With DFT (PBEsol), we obtain for a neutral H interstitial in MgGaN (P4/nmm) (24-atom cell, from the pure elements) an E_f of 0.34 eV.
With HSE06@PBE, we obtain for a nanosheet of MoAsBr (#160) (layer count 1) a calculated band gap of 1.43 eV.